Calculated properties

Task: estimate the LC-ωPBE-D3(BJ)/SMD//B3LYP-D4 result for SiH<sub>2</sub>(GeH<sub>3</sub>)-GeH<sub>3</sub> + NH<sub>4</sub>⁺/F⁻ (aqueous Si–Ge cleavage, SiGe cluster model) (microsolvated by 3 additional H2O, c(preassociated etchant) = 1 mol/L, associative path) (remark: this method missed its lab check; no saddle was found, so a constrained structure stands in for it; in ωB97M-V/SMD it lies below a neighboring minimum, so is no barrier from that side).
Answer: Gibbs energy of the second transition state relative to the separated reactants (Si-Ge breaks, 25 °C) 91.8 kJ/mol

Task: estimate the LC-ωPBE-D3(BJ)/SMD//B3LYP-D4 result for the aqueous cleavage of the Si-F bond of Si(OH)3-F by water (2 further explicit waters, in pure water, associative path) (remark: this method missed its lab check; in ωB97M-V/SMD it lies below a neighboring minimum, so is no barrier from that side).
Answer: Gibbs energy of the second transition state relative to the separated reactants (2 H transfers, 25 °C) 60.9 kJ/mol

Q: What does ωB97M-V/C-PCM//B3LYP-D4 give for the aqueous reaction of NH<sub>3</sub> with the Si model cluster SiH<sub>3</sub>-SiH<sub>3</sub> that cleaves its Si–Si bond (direct reaction in 1 M etchant without forming an adduct, 3 extra explicit solvent waters) (remark: this method missed its lab check; no saddle was found, so a constrained structure stands in for it)?
A: The Gibbs energy of the second transition state relative to the separated reactants (Si-O forms, 25 °C) is 145.2 kJ/mol.

Task: estimate the LC-ωPBE-D3(BJ)/SMD//B3LYP-D4 result for the aqueous cleavage of the Si-O bond of Si(OSiH3)2(OH)-OH (a cluster model of SiO2) by HO2⁻ (keeping its O-O bond) (3 further explicit waters, etchant at 1 mol/L, associative path) (remark: this method missed its lab check; in ωB97M-V/SMD it lies below a neighboring minimum, so is no barrier from that side).
Answer: Gibbs energy of the second transition state relative to the separated reactants (H transfer, 25 °C) 39.9 kJ/mol

Task: estimate the LC-ωPBE-D3(BJ)/SMD//B3LYP-D4 result for the aqueous cleavage of the Si-O bond of Si(OH)2-O in the ring Si(OH)2O(SiH2O)4 (a cluster model of SiO2) by HF2⁻ with NH4⁺ (microsolvated by 3 additional H2O, c(preassociated etchant) = 1 mol/L, associative path) (remark: this method missed its lab check; in ωB97M-V/SMD it lies below a neighboring minimum, so is no barrier from that side).
Answer: Gibbs energy of the second transition state relative to the separated reactants (H transfer, 25 °C) 32.9 kJ/mol

Q: What does ωB97M-V/SMD//B3LYP-D4 give for the aqueous cleavage of the Sn-O bond of Sn(CH3)2(OH)-OSn(OH)2CH3 (a cluster model of a tin-oxo resist) by H2O2 (keeping its O-O bond) (extra explicit waters: 3, etchant: 1 M, path: new group binds to the metal first) (remark: this method missed its lab check; no saddle was found, so a constrained structure stands in for it; includes the metal's uptake of water; the metal may hold too few waters; forms with a further bridge, which can be much lower, were left out)?
A: The Gibbs energy of the second transition state relative to the separated reactants (Sn-O breaks, 25 °C) is 10.0 kJ/mol.

Task: estimate the r2SCAN-D4/SMD//B3LYP-D4 result for the aqueous cleavage of the Si-Cl bond of Si(SiH3)3-Cl (a cluster model of silicon after a halogen's etch) by HO2⁻ (keeping its O-O bond) (explicit solvation by 3 further H2O, 1 mol dm⁻³ etchant, by an associative mechanism) (remark: this method missed its lab check; no saddle was found, so a constrained structure stands in for it; in ωB97M-V/SMD it lies below a neighboring minimum, so is no barrier from that side).
Answer: Gibbs energy of the second transition state relative to the separated reactants (Si-Cl breaks, 25 °C) -51.7 kJ/mol

Q: What does LC-ωPBE-D3(BJ)/SMD//B3LYP-D4 give for the cleavage of the Mo–O bond by aqueous F⁻ in the MoO<sub>2</sub>(OH)-OMoO<sub>2</sub>OH cluster model of MoO<sub>3</sub> (etchant at 1 mol/L, no additional explicit waters, path with prior binding of the new group to the metal) (remark: this method missed its lab check; the vibrations don't confirm a saddle; includes the metal's uptake of water; the metal may hold too few waters; with so few waters the separated reactants lie too high, so the etchant seems too reactive; forms with a further bridge, which can be much lower, were left out)?
A: The Gibbs energy of the second transition state relative to the separated reactants (Mo-O breaks, 25 °C) is -73.2 kJ/mol.

Task: estimate the PBE0-D3(BJ)/SMD//B3LYP-D4 result for the aqueous cleavage of the Si-N bond of SiH(OH)2-NHSiH3 (a cluster model of silicon nitride) by H2PO4⁻ (3 further explicit waters, etchant at 1 mol/L, associative path) (remark: this method missed its lab check; no saddle was found, so a constrained structure stands in for it; in ωB97M-V/SMD it lies below a neighboring minimum, so is no barrier from that side).
Answer: Gibbs energy of the second transition state relative to the separated reactants (Si-N breaks, 25 °C) 0.0 kJ/mol

Task: estimate the PBE0-D3(BJ)/SMD//B3LYP-D4 result for the reaction of Si(OH)<sub>3</sub>-OH with HF in water that breaks the Si-O bond (explicit solvation by 4 further H2O, 1 mol dm⁻³ etchant, by an associative mechanism) (remark: this method missed its lab check; in ωB97M-V/SMD it lies below a neighboring minimum, so is no barrier from that side).
Answer: Gibbs energy of the second transition state relative to the separated reactants (H transfer, 25 °C) 25.7 kJ/mol

Q: What does PBE0-D3(BJ)/SMD//B3LYP-D4 give for the aqueous cleavage of the Si-N bond of Si(NHSiH3)2(OH)-NHSiH3 (a cluster model of silicon nitride) by water (helped by acetic acid) (3 further explicit waters, etchant at 1 mol/L, associative path) (remark: this method missed its lab check; in ωB97M-V/SMD it lies below a neighboring minimum, so is no barrier from that side)?
A: The Gibbs energy of the second transition state relative to the separated reactants (Si-N breaks, 25 °C) is 29.7 kJ/mol.

Task: estimate the DLPNO-CCSD(T)/CBS//B3LYP-D4 plus ωB97M-V/SMD solvation result for aqueous cleavage of the Si-O bond in Si(OH)<sub>3</sub>-OH by H2O with help from HF (explicit solvation by 3 further H2O, 1 mol dm⁻³ etchant, by an associative mechanism) (remark: this method missed its lab check; in ωB97M-V/SMD it lies below a neighboring minimum, so is no barrier from that side).
Answer: Gibbs energy of the second transition state relative to the separated reactants (H transfer, 25 °C) 83.4 kJ/mol, Gibbs energy of the third transition state relative to the separated reactants (H transfer, 25 °C) 82.1 kJ/mol and Gibbs energy of the fourth transition state relative to the separated reactants (Si-O breaks and H transfer, 25 °C) 67.8 kJ/mol

Task: estimate the ωB97M-V/SMD//B3LYP-D4 result for the aqueous cleavage of the Si-Si bond of SiF-Si at a corner of a ten-atom cage cut from silicon and capped with H, as on a (111) face (a cluster model of silicon) by water (helped by NH3) (explicit solvation by 3 further H2O, 1 mol dm⁻³ etchant, by an associative mechanism) (remark: this method missed its lab check; no saddle was found, so a constrained structure stands in for it).
Answer: Gibbs energy of the second transition state relative to the separated reactants (Si-Si breaks, 25 °C) 41.0 kJ/mol

Task: estimate the ωB97M-V/SMD//B3LYP-D4 result for the Hf-O bond-breaking step in the wet etch of Hf(OSiH<sub>3</sub>)<sub>2</sub>(OH)-OSiH<sub>3</sub> (cluster model of Hf silicate) by aqueous HF with H<sub>3</sub>O⁺ (3 extra explicit H2O, [preassociated etchant] = 1 M, via initial coordination of the entering group to the metal) (remark: this method missed its lab check; in ωB97M-V/SMD it lies below a neighboring minimum, so is no barrier from that side; includes the metal's uptake of water; the metal may hold too few waters; forms with a further bridge, which can be much lower, were left out).
Answer: Gibbs energy of the second transition state relative to the separated reactants (H transfer, 25 °C) -97.1 kJ/mol

Task: estimate the ωB97M-V/C-PCM//B3LYP-D4 result for the aqueous cleavage of the Si-O bond of Si(OH)<sub>2</sub>-O in the ring Si(OH)<sub>2</sub>O(SiH<sub>2</sub>O)<sub>3</sub> (a cluster model of SiO<sub>2</sub>) by HF (explicit solvation by 3 further H2O, 1 mol dm⁻³ etchant, by an associative mechanism) (remark: this method missed its lab check; in ωB97M-V/SMD it lies below a neighboring minimum, so is no barrier from that side).
Answer: Gibbs energy of the second transition state relative to the separated reactants (H transfer, 25 °C) 37.1 kJ/mol

Task: estimate the LC-ωPBE-D3(BJ)/SMD//B3LYP-D4 result for the cleavage of the Zr–O bond by H<sub>2</sub>O<sub>2</sub> (O–O bond retained) in water for the Zr(OH)F<sub>2</sub>-OZr(OH)<sub>3</sub> cluster model of ZrO<sub>2</sub> (extra explicit waters: 3, etchant: 1 M, path: new group binds to the metal first) (remark: this method missed its lab check; in ωB97M-V/SMD it lies below a neighboring minimum, so is no barrier from that side; includes the metal's uptake of water; the metal may hold too few waters; forms with a further bridge, which can be much lower, were left out).
Answer: Gibbs energy of the second transition state relative to the separated reactants (H transfer, 25 °C) -88.5 kJ/mol

Q: What does PBE0-D3(BJ)/SMD//B3LYP-D4 give for the cleavage of the Hf–O bond by H<sub>2</sub>O<sub>2</sub> (O–O bond retained) in water for the Hf(OH)F<sub>2</sub>-OHf(OH)<sub>3</sub> cluster model of HfO<sub>2</sub> (extra explicit waters: 3, etchant: 1 M, path: new group binds to the metal first) (remark: this method missed its lab check; in ωB97M-V/SMD it lies below a neighboring minimum, so is no barrier from that side; includes the metal's uptake of water; the metal may hold too few waters; forms with a further bridge, which can be much lower, were left out)?
A: The Gibbs energy of the second transition state relative to the separated reactants (H transfer, 25 °C) is -88.7 kJ/mol.

Q: What does PBE0-D3(BJ)/SMD//B3LYP-D4 give for the aqueous cleavage of the Si-Si bond of SiH(NH2)2-SiH3 (a cluster model of silicon-rich nitride) by HF (3 further explicit waters, etchant at 1 mol/L, associative path) (remark: this method missed its lab check; in ωB97M-V/SMD it lies below a neighboring minimum, so is no barrier from that side)?
A: The Gibbs energy of the second transition state relative to the separated reactants (2 H transfers, 25 °C) is 2.5 kJ/mol.

Q: What does LC-ωPBE-D3(BJ)/SMD//B3LYP-D4 give for NH<sub>3</sub>-promoted Si–N hydrolysis of the silicon nitride model cluster Si(NH<sub>2</sub>)F<sub>2</sub>-N(SiH<sub>3</sub>)<sub>2</sub> in water (explicit solvation by 3 further H2O, 1 mol dm⁻³ etchant, by an associative mechanism) (remark: this method missed its lab check; in ωB97M-V/SMD it lies below a neighboring minimum, so is no barrier from that side)?
A: The Gibbs energy of the second transition state relative to the separated reactants (2 H transfers, 25 °C) is 17.0 kJ/mol and the Gibbs energy of the fifth transition state relative to the separated reactants (H transfer, 25 °C) is -25.9 kJ/mol.

Task: estimate the r2SCAN-D4/SMD//B3LYP-D4 result for aqueous cleavage of the Si-O bond in Si(OH)<sub>2</sub>F-OH by H2O with help from H<sub>3</sub>PO<sub>4</sub> (explicit solvation by 3 further H2O, 1 mol dm⁻³ etchant, by an associative mechanism) (remark: this method missed its lab check; in ωB97M-V/SMD it lies below a neighboring minimum, so is no barrier from that side).
Answer: Gibbs energy of the second transition state relative to the separated reactants (2 H transfers, 25 °C) 30.8 kJ/mol

Q: What does ωB97M-V/SMD//B3LYP-D4 give for the aqueous cleavage of the Si-Si bond of SiH(OH)-SiH2 in the ring SiH(OH)(SiH2)5 (a cluster model of amorphous silicon) by F⁻ (explicit solvation by 3 further H2O, 1 mol dm⁻³ etchant, by an associative mechanism) (remark: this method missed its lab check; no saddle was found, so a constrained structure stands in for it)?
A: The Gibbs energy of the second transition state relative to the separated reactants (Si-Si breaks, 25 °C) is 43.6 kJ/mol.

Task: estimate the ωB97M-V/C-PCM//B3LYP-D4 result for the reaction in water of the H<sub>2</sub>F<sub>3</sub>⁻ anion with the silicon nitride model compound SiH(OH)<sub>2</sub>-NHSiH<sub>3</sub> to break the Si–N bond (explicit solvation by 3 further H2O, 1 mol dm⁻³ etchant, by an associative mechanism) (remark: this method missed its lab check; in ωB97M-V/SMD it lies below a neighboring minimum, so is no barrier from that side).
Answer: Gibbs energy of the second transition state relative to the separated reactants (Si-N breaks, 25 °C) -4.9 kJ/mol

Task: estimate the LC-ωPBE-D3(BJ)/SMD//B3LYP-D4 result for Si–Br bond rupture by F⁻(aq) in the post-halogen-etch silicon model cluster SiH(SiH<sub>3</sub>)<sub>2</sub>–Br (explicit solvation by 3 further H2O, 1 mol dm⁻³ etchant, by an associative mechanism) (remark: this method missed its lab check; no saddle was found, so a constrained structure stands in for it).
Answer: Gibbs energy of the second transition state relative to the separated reactants (Si-Br breaks, 25 °C) -30.4 kJ/mol

Task: estimate the LC-ωPBE-D3(BJ)/SMD//B3LYP-D4 result for aqueous hydrolysis of the silicon–nitrogen bond by H2O in silicon nitride modeled as the Si(OH)<sub>3</sub>-NHSiH<sub>3</sub> cluster (1 further explicit water, in pure water, associative path) (remark: this method missed its lab check; in ωB97M-V/SMD it lies below a neighboring minimum, so is no barrier from that side).
Answer: Gibbs energy of the second transition state relative to the separated reactants (Si-N breaks, 25 °C) 31.3 kJ/mol

Task: estimate the LC-ωPBE-D3(BJ)/SMD//B3LYP-D4 result for In-P bond breaking by HF(aq) in InP modeled as an InCl<sub>2</sub>(H<sub>2</sub>O)-PH<sub>2</sub> cluster (extra explicit waters: 3, etchant: 1 M, path: new group binds to the metal first) (remark: this method missed its lab check; no saddle was found, so a constrained structure stands in for it; includes the metal's uptake of water; the metal may hold too few waters).
Answer: Gibbs energy of the second transition state relative to the separated reactants (In-F forms, 25 °C) 35.4 kJ/mol

Q: What does ωB97M-V/SMD//B3LYP-D4 give for the aqueous cleavage of the Hf-O bond of Hf(OH)3-OHf(OH)3 (a cluster model of HfO2) by H3PO4 (2 further explicit waters, etchant at 1 mol/L, a path on which the metal first binds the new group) (remark: this method missed its lab check; in ωB97M-V/SMD it lies below a neighboring minimum, so is no barrier from that side; includes the metal's uptake of water; the metal may hold too few waters; forms with a further bridge, which can be much lower, were left out)?
A: The Gibbs energy of the second transition state relative to the separated reactants (H transfer, 25 °C) is -86.6 kJ/mol and the Gibbs energy of the fourth transition state relative to the separated reactants (Hf-O forms, 25 °C) is -135.9 kJ/mol.

Task: estimate the r2SCAN-D4/SMD//B3LYP-D4 result for the aqueous cleavage of the Al-O bond of Al(OH)2(H2O)-OSi(OH)3 (a cluster model of a silicate of Al) by HF (3 further explicit waters, etchant at 1 mol/L, a path on which the metal first binds the new group) (remark: this method missed its lab check; includes the metal's uptake of water; the metal may hold too few waters; forms with a further bridge, which can be much lower, were left out).
Answer: Gibbs energy of the second transition state relative to the separated reactants (H transfer, 25 °C) -34.1 kJ/mol

Task: estimate the ωB97M-V/SMD//B3LYP-D4 result for the aqueous cleavage of the Si-N bond of SiF3-N(SiH3)2 (a cluster model of silicon nitride) by acid hydrolysis with H3O⁺ (6 further explicit waters, etchant at 1 mol/L, associative path) (remark: this method missed its lab check; in ωB97M-V/SMD it lies below a neighboring minimum, so is no barrier from that side; probably too high, as the hydronium must stay beside the bond).
Answer: Gibbs energy of the second transition state relative to the separated reactants (H transfer, 25 °C) 22.8 kJ/mol

Task: estimate the ωB97M-V/SMD//B3LYP-D4 result for aq. H<sub>2</sub>O<sub>2</sub> oxidation of Zn(OH)(H<sub>2</sub>O)<sub>2</sub>-TeH (Zn-Te bond, ZnTe cluster model) (with 3 extra water molecules treated explicitly, 1 mol L⁻¹ etchant, oxidation via a multistep mechanism) (remark: this method missed its lab check; probably too high, as this functional overestimates saddles with a long O-O bond; includes the metal's uptake of water; the metal may hold too few waters).
Answer: Gibbs energy of the second transition state relative to the separated reactants (Te-O forms, Zn-Te breaks, O-O breaks and H transfer, 25 °C) 94.7 kJ/mol

Task: estimate the ωB97M-V/SMD//B3LYP-D4 result for the aqueous cleavage of the Ge-Ge bond of Ge(OH)-Ge at a corner of a ten-atom cage cut from germanium and capped with H, as on a (111) face (a cluster model of germanium) by HF2⁻ (3 further explicit waters, etchant at 1 mol/L, associative path) (remark: this method missed its lab check; no saddle was found, so a constrained structure stands in for it).
Answer: Gibbs energy of the second transition state relative to the separated reactants (Ge-Ge breaks and H transfer, 25 °C) 114.2 kJ/mol

Task: estimate the ωB97M-V/C-PCM//B3LYP-D4 result for aqueous Si-O scission with HF<sub>2</sub>⁻ as the etching species (Si(OH)<sub>3</sub>-OSi(OSiH<sub>3</sub>)<sub>3</sub> cluster for SiO<sub>2</sub>) (explicit solvation by 3 further H2O, 1 mol dm⁻³ etchant, by an associative mechanism) (remark: this method missed its lab check; in ωB97M-V/SMD it lies below a neighboring minimum, so is no barrier from that side).
Answer: Gibbs energy of the second transition state relative to the separated reactants (H transfer, 25 °C) 28.4 kJ/mol

Task: estimate the PBE0-D3(BJ)/SMD//B3LYP-D4 result for In(OH)<sub>2</sub>(H<sub>2</sub>O)–PH<sub>2</sub> + H<sub>3</sub>O⁺(aq) (In–P acid hydrolysis, InP cluster model) (no additional explicit waters, 1 M etchant, hydrolysis path) (remark: this method missed its lab check; in ωB97M-V/SMD it lies below a neighboring minimum, so is no barrier from that side; includes the metal's uptake of water; the metal may hold too few waters; with so few waters the separated reactants lie too high, so the etchant seems too reactive).
Answer: Gibbs energy of the second transition state relative to the separated reactants (In-P breaks, 25 °C) -20.9 kJ/mol